Simulation summary

- amorphous InGaZnO₄, O atom (bonded to 1 In, 1 Ga and 2 Zn; 3.36 Å from the defect) at interstitial H (charge -1; as a hydroxyl; nearest metals Zn at 2.2 Å, Zn at 2.3 Å, Ga at 2.4 Å, In at 2.7 Å and In at 3.0 Å): DFT-r2SCAN (remark: not checked against measurements; a learned potential made the glass; it may ionize in a larger cell; metals trap two of the electrons, and in HSE06 such forms are almost never as stable as charge +1; includes a lasting rearrangement of the glass; without the cell's charged background, about 0.2 eV higher per unit of positive charge; with the core hole its sign may differ) initial-state O 1s binding energy relative to the average for oxygen in the defect-free film 0.25 eV, initial-state contribution to the O 1s binding energy shift, referenced to the same atom with no defect present -0.24 eV